Q: What does LAK give for KNaCd2BiAs [Imm2]?
A: The computed energy gap is 0.15 eV.

Task: estimate the HSE06 result for Pb3Hg2S3Te2 [R3m].
Answer: computed energy gap 0.48 eV